First-principles data

Formula & Symmetry & Case & Functional & Remark & Result \\
\hline
NaGeP & R3m & - & GGA-PBEsol & - & formation energy -0.3 eV/atom \\
CaMg2Ga4 & I4/mmm & - & r2SCAN meta-GGA & - & density of states within about 0.2 eV of the Fermi level 0.428 states/eV per atom \\
NbCoSi & F-43m & +4.5% uniaxial strain along [111] & r2SCAN50 & - & calculated smallest direct gap 3.571 eV \\
CaGeIr$_{2}$Si & I4mm, tetragonal & biaxial ε$_{∥}$ = +2%, (100) plane & DFT-LDA & - & density of states within about 0.2 eV of the Fermi level 0.287 states/eV per atom; energy relative to the unstrained cell 11.01 meV/atom; mean in-plane stress, positive in tension 5.032 GPa \\
InGaBi2S2 & Cm & +2.25% shear strain between [001] and [010] & BEEF-vdW & - & calculated smallest direct gap 0.497 eV \\
BaSrGa4 & F-43m & - & WC & - & density of states within about 0.2 eV of the Fermi level 0.574 states/eV per atom \\
Ni$_{5}$Pt & P$\bar{6}$m2, hexagonal & - & PET-OMat-S (machine-learned potential) & - & formation energy 0.1 eV/atom \\
AgAu$_{3}$InLa & R3m, rhombohedral & - & r2SCAN meta-GGA & doubtful: the cell and its end members may not have kept one structure & energy of mixing from LaAg4In and LaAu4In in the F-43m structure -24.91 meV/atom \\
Se$_{2}$V$_{3}$ & I4/mmm, tetragonal & - & r2SCAN+rVV10 & - & volume 16 Å³/atom \\
AgCNS & C2/c & +3% shear strain between [010] and [100] & r2SCAN meta-GGA & doubtful: it relaxed to a cell whose proportions differ from the given one's by over 8% & lowest optical phonon at the zone centre (negative if imaginary) 23.16 cm⁻¹; mean electronic relative permittivity 4.406; long-wavelength refractive index (mean over directions) 2.099 \\
AgCuGa2O4 & P-6m2 & at 3 GPa & HSE06 hybrid DFT & - & lattice constant a 2.967 Å; lattice constant c 11.86 Å; density 6.886 g/cm³; mean distance to the nearest neighbour 1.944 Å; shortest distance from O to its first shell of neighbours 1.845 Å; longest distance from O to its first shell of neighbours 2.084 Å \\
SnGeS4 & P-42c & - & GGA-PBEsol & without LO-TO splitting & highest zone-center phonon frequency 401 cm-1 \\
TiNbCu2 & P4/mmm & - & AM05 & - & volume 14 Å³/atom \\
Cu$_{2}$SeSiTe$_{2}$ & Cmc2$_{1}$, orthorhombic & - & BEEF-vdW & - & hole mass (harmonic mean over directions) 0.521 m_e \\
BaAgSnSb & Cmcm & on the lattice of BaCuSnSb & DFT-LDA & - & density of states within about 0.2 eV of the Fermi level 0.359 states/eV per atom \\
Ca2AuN & R3m & - & r2SCAN meta-GGA & - & calculated smallest direct gap 0.979 eV \\